Simulation summary

the Ruddlesden-Popper form of Ca2TiO4 ((001) film, ε_biaxial = -2%, SG Pbca, ideal RP axes a ≤ b) was studied in PBEsol on r2SCAN+rVV10 geometries (remark: not checked against measurements), where its average BEC of O along a equals -2.90 e, its mean Born effective charge Z*bb of O equals -2.90 e and its mean Z*cc(O) equals -2.65 e. Within HSE06 on r2SCAN geometries, C (carbon) (space group Fd-3m, #227) (pure shear stress on the (111) plane in the [-1-12] direction) (remark: the same calculation in r2SCAN missed its lab check) is found to have a theoretical strength in shear τth (estimated at the strain of the r²SCAN stress peak) of 147.8 GPa. the reaction Ir(acac)(CO)2* → Ir(acac)(CO)* + CO* on Ir(111) precovered with 1.2 acac per nm² (1.61 nm² cell, acac: acetylacetonate) was studied in rev-vdW-DF2, where its d(Ir–C) at the transition state for the bond being cleaved equals 2.92 angstrom, its imaginary frequency of the transition state (magnitude, rigid slab) equals 170 cm⁻¹, its q_Bader(ads) at the TS equals -0.31 e and its ZPE correction to the forward barrier equals -0.03 eV. The O(N) defect in AlN (aluminum nitride) (charge state -1, off-center O, free-carrier scattering neglected, defect concentration 1×10²⁰ cm⁻³, 300 K, RTA) was studied in HSE06 (partly with r2SCAN force constants) + T-matrix and Boltzmann transport (remark: the same calculation in r2SCAN missed its lab check on dopants that give free carriers; the defect's scattering is probably a little low), where its phonon frequency at 50% thermal conductivity accumulation equals 6.2 THz and its Λph at 50% cumulative κph equals 65 nm. An O atom (neighbours Ga at 1.83 Å (which has 4 O), Ga at 1.87 Å (4 O), Zn at 2.02 Å (4 O); 2.53 Å from the defect) at an O vacancy holding one H (charge -1; as H on metal; the missing O was bonded to 2 In and 1 Zn; nearest metals In at 2.1 Å, In at 2.1 Å, Zn at 2.2 Å, Zn at 2.7 Å and Zn at 3.6 Å) in amorphous InGaZnO4 of low density (4.75 g/cm³) was studied in r²SCAN (remark: such values missed their lab check; a learned potential made the glass; metals trap two of the electrons, and in HSE06 such forms are almost never as stable as charge +1), where its C_Q(¹⁷O) equals 4.51 MHz and its quadrupolar asymmetry equals 0.54. An O atom (bonded to 4 Ga; 3.21 Å from the defect) at an O vacancy holding one H (charge +1; as H on metal; the missing O was bonded to 4 Ga; nearest metals Ga at 1.8 Å, Ga at 2.1 Å, Ga at 2.2 Å, Ga at 2.3 Å and Ga at 3.4 Å) in amorphous-phase Ga2O3 was studied in LAK on r2SCAN geometries (remark: such values missed their lab check; a learned potential made the glass), where its C_Q(¹⁷O) equals -1.82 MHz. Within LAK on r2SCAN geometries, an In atom (neighbours O at 2.08, 2.11, 2.18, 2.18 and 2.35 Å; H at 2.00 Å; nearest metal Ga at 3.08 Å; 2.0 Å from the defect) at an O vacancy holding two H (charge +1; as two H on metals; the missing O was bonded to 1 In and 3 Ga; nearest metals Ga at 2.1 Å, Ga at 2.3 Å, In at 2.3 Å, Ga at 2.9 Å and In at 3.6 Å) in amorphous In-Ga oxide (In:Ga = 1:5) (remark: a learned potential made the glass; the structure isn't a minimum in HSE06; this form is never the stable one in HSE06) is found to have a s-channel spin population in the atom's projector augmented-wave sphere of 0.001 electrons, a p contribution to the atom's net spin in its projector augmented-wave (PAW) sphere of 0.001 electrons and a nd↑ − nd↓ in the atom's PAW sphere of 0.001 electrons. the surface reaction SiCl3N(C(CH3)(NCH3))(CH3)(ads) → Me-amd(ads) + SiCl3(ads) on CoSi2(111) (Si termination) (Me-amd: N,N'-dimethylacetamidinate) was studied in rev-vdW-DF2 (remark: not checked against measurements; a lower, chelated state may have been missed), where its reaction energy E_rxn, non-interacting separate adsorbates equals -1.29 eV. An In atom (bonded to 6 O; 3.12 Å from the defect) at interstitial H (charge +1; as a hydroxyl; nearest metals In at 2.8 Å, Ga at 2.9 Å, In at 2.9 Å, In at 3.1 Å and In at 3.1 Å) in amorphous oxide of In and Ga in the atomic ratio 3:1 was studied in HSE06 on r2SCAN geometries (remark: such values missed their lab check, which had only other elements; a learned potential made the glass; includes a lasting rearrangement of the glass), where its ¹¹⁵In quadrupolar coupling constant C_Q equals 265 MHz. Mo bicrystal (bcc) with C interstitial at its asymmetric Σ27 (1 -4 1)/(-11 -4 5) boundary, 35.4° (site at rank 2 of 67 in descending stability according to a machine-learned interatomic potential, solute atoms per area 0.79 nm⁻²) was studied in RPBE (remark: not checked against measurements; the solute changed the boundary's structure), where its binding energy relative to the solute's most stable bulk Mo site, negative when bound equals -2.37 eV. the gas-phase dissociative ionization e⁻ + SiF(OMe) → SiF + OCH3⁺ (rearranged) + 2 e⁻ was studied in B2GP-PLYP-D3(BJ)//ωB97X-D3(BJ) (remark: not checked against measurements), where its thermodynamic threshold (T = 0 K) equals 12.14 eV. The reaction [C6H17N2Si]* + TiCl4 → Cl* + [C6H17N2Si]TiCl3* at a full inhibitor layer of bis(dimethylamino)dimethylsilane (bound by SiMe2(NMe2)2 → SiC6H17N2* + ½ H2; 1.9 per nm²) on clean (0001) facet of Ru (1.57 nm² surface unit cell, gas-phase pressure of 10 Pa) was studied in transition-state theory on optB88-vdW//r2SCAN+rVV10 (remark: not checked against measurements; from a constrained structure, not a true saddle; the adsorbed precursor is ionized, so this holds only at about one per cell; the product can fall back, so it assumes a further step that takes 1 s; with estimated vibrations), where its log10 of the net turnover frequency in s⁻¹ at 150 °C, neglecting competing reactions equals -5.4, its log10 of the net turnover frequency in s⁻¹ at 250 °C, neglecting competing reactions equals -6.8 and its log10 of the net turnover frequency in s⁻¹ at 350 °C, neglecting competing reactions equals -7.7. Within HSE06 + Boltzmann transport with a constant mean free path, NiSi (nickel monosilicide) (space group Pmmn, #59) (crystal structure from r²SCAN, cell edges a, b, c in order of increasing length) (remark: not checked against measurements) is found to have a transverse Lorentz-force magnetoresistance Δρ/ρ (mean over three axes, B × MFP = 100 T nm) of 0.75 %, a transverse Lorentz-force magnetoresistance Δρ/ρ (mean over three axes, B × MFP = 1000 T nm) of 30 %, an orbital Δρ∥/ρ0 averaged over three axes at Bℓ = 100 T·nm of 0.42 % and an orbital Δρ∥/ρ0 averaged over three axes at Bℓ = 1000 T·nm of 13 %. One impact of a neutral 6.8 eV Xe atom on Pt(111) without adsorbates (θi = 45° from the normal, impact parameters b1 = 1.71 Å and b2 = 0.47 Å (both top-layer Pt), Ts = 0 K, depth = 0 at the topmost host atom, negative above) was studied in r2SCAN molecular dynamics (remark: one trajectory, not a mean), where its projectile kinetic energy at 112.7 fs equals 4.30 eV, its projectile kinetic energy at 134.2 fs equals 3.85 eV, its projectile kinetic energy at 188.1 fs equals 4.31 eV, its projectile kinetic energy at 238.8 fs equals 4.55 eV, its projectile kinetic energy at 289 fs equals 4.53 eV and its projectile kinetic energy at 339.5 fs equals 4.48 eV. An O atom (in C5H8O2; bonded to H and C) of reacted acetylacetone (enol) (turned into C6H11O2 (with CH3 from the slab, on Si)) on SiO2 (amorphous, Si-CH3 coverage 4.1 nm⁻²) (0.69 nm⁻² coverage) was studied in r2SCAN ΔSCF on r2SCAN+rVV10 geometries (remark: its lab check passed, but had no case like this; one small patch, and a learned potential made the glass; other products may be lower), where its BE(O 1s) relative to E_vac of the surface prior to adsorption (single-line experimental calibration) equals 537.54 eV, its XPS chemical shift of O 1s from the substrate component equals 0.20 eV, its O 1s CLS in the initial-state approximation, relative to the substrate peak equals -0.45 eV and its O 1s core-level shift from the substrate line (final-state part only) equals 0.65 eV. a proton bound to O at the 180° domain wall on (100) in polar orthorhombic (Pca21) HfO2 (with the tetragonal pattern reversed and the polar layers in register, charge +1, defect at (0.25, 0.75, 0.25) of the non-polar parent's cell, 3-fold O site, one defect per 51 Å² of wall, wall moving with oxygen crossing the cation plane) was studied in PBEsol on r2SCAN+rVV10 geometries (remark: not checked against measurements), where its intrinsic domain-wall motion barrier (no defect) for the same wall area equals 0.103 eV. The P(O) defect in HfZrO4 (HZO) (space group P-1, #2) (chemically ordered alloy, 2i lattice site, neighbour shell of 1 Hf, 2 Zr and 1 O with mean radius 2.20 Å, atoms exchanged with the pure elemental phases) was studied in HSE06 (remark: not checked against measurements), where its E_form (EF at midgap) equals 6.68 eV, its ground-state defect charge for EF − EV = Eg/2 equals 3 e, its formation energy in the +3 charge state with the Fermi level at the valence band maximum equals -1.49 eV, its formation energy in the +1 charge state with the Fermi level at the valence band maximum equals 4.50 eV and its formation energy in the -1 charge state with the Fermi level at the valence band maximum equals 11.50 eV. the gas-phase dissociative ionization e⁻ + InMeCl2 → InMeCl + Cl⁺ + 2 e⁻ was studied in B2GP-PLYP-D3(BJ)//ωB97X-D3(BJ) (remark: not checked against measurements), where its thermodynamic threshold (T = 0 K) equals 16.76 eV. A surface O atom (bonded to 6 La; 2.1 Å below the surface's top heavy atom; one of 9 alike) of bare hexagonal La2O3(0001) surface was studied in HSE06 ΔSCF on r2SCAN+rVV10 geometries (remark: its lab check passed, but had no case like this; a little less sure, as it converged slowly), where its O 1s XPS binding energy on the vacuum scale with single-line experimental calibration equals 532.84 eV. the gas-phase reaction Hf(CH3)2Cp2 + Si(O)(OSiH3)2 → Hf(OSi(CH3)(OSiH3)2)(CH3)Cp2 (second reactant: a molecular model of a silanone, which is an Si=O; surface modeled: silica) was studied in PW6B95-D3(BJ)//ωB97X-D3(BJ) (remark: not checked against measurements), where its molar reaction enthalpy ΔrH at T = 298 K equals -399.4 kJ mol⁻¹. Within BEEF-vdW on rescaled rev-vdW-DF2 geometries, substitutional In at the Ir site 0.6 Å below the Si-terminated IrSi(011) surface (indium atom shifts off its nominal site on relaxing, crystal axes b < a < c) (remark: the same calculation in rev-vdW-DF2 missed its lab check on pure metals) is found to have a substitutional impurity formation energy (μ_In set by gaseous InH3 minus 3/2 H2, μ_Ir by bulk solid Ir) of -1.50 eV. Within scalar-relativistic LDA, the Na–Ir pair (neutral atoms, isolated) (head-on impact, CM-frame energies, lowest electronic state obtained) (remark: not checked against measurements) is found to have a r_min at 300 eV of 0.755 angstrom, a r_min at 1000 eV of 0.534 angstrom and a r_min at 3000 eV of 0.368 angstrom. Within harmonic transition-state theory on RPBE//rev-vdW-DF2, the reaction (Cp)* → cyclo[CCHCHCHCH]* + H* on Al-terminated γ-TiAl(110) is found to have a base-10 logarithm of the forward reaction rate constant in s⁻¹ at 200 °C of 1.1, a base-10 logarithm of the forward reaction rate constant in s⁻¹ at 300 °C of 3.1, a base-10 logarithm of the forward reaction rate constant in s⁻¹ at 400 °C of 4.5 and a log10 kb (s⁻¹ per site, unit coverages) at 300 °C of 7.1. Ca/Si co-substituted wurtzite AlN with cation-site fractions of 8.33% Ca and 8.33% Si (+2% biaxially strained (0001) film, disorder represented by a single Al40Ca4Si4N48 SQS, concerted polarization flip through the flat-layered hexagonal structure) was studied in r²SCAN (remark: not checked against measurements), where its polarization switching barrier equals 328.4 meV per formula unit, its E_reversed − E_initial (dopants fixed in place) equals 2.6 meV per formula unit and its switched charge density along c divided by two (Ps) equals 123.4 μC/cm2.